DFT results

With r2SCAN+rVV10, we obtain for SiMe3(OEt) adsorbed on α-cristobalite SiO2(101) with 2.4 OSiMe3 and 2.4 OH per nm² (adsorbed without dissociation, 0.61/nm²) (remark: not checked against measurements; distant slab atoms move, so it may depend on the cell's size; one of several forms of this termination) an adsorption energy (negative if bound) of -0.61 eV.
Calculations on atomic Cl adsorbed on Si(100)-(2×1), with one Br on each dimer atom (coverage 0.85 per nm²) with ωB97M-V//r2SCAN+rVV10 (remark: not checked against measurements) yield an adsorption energy (negative if bound) of -1.22 eV and an adsorption energy (against half a free Cl2 molecule) of 0.03 eV.
With ωB97M-V//r2SCAN+rVV10, we obtain for CH4 on hydroxylated m-HfO2(-111) (2.3 terminal OH, 2.3 bridging OH, 2.3 H2O per nm²) (adsorbed without dissociation, 0.76/nm²) (remark: not checked against measurements) an adsorption energy (negative if bound) of -0.25 eV.